First-principles data

PBEsol on r2SCAN geometries run on IrO2 (space group P42/mnm, #136), potassium on the iridium site, chemical-potential range limited by precipitation of the pure elements or by vacancies forming spontaneously, without other compounds as competing phases (remark: not checked against measurements) finished: solution energy (Ir-rich, K from bulk K) = 2.40 eV, solution energy (O-rich, K from bulk K) = -0.25 eV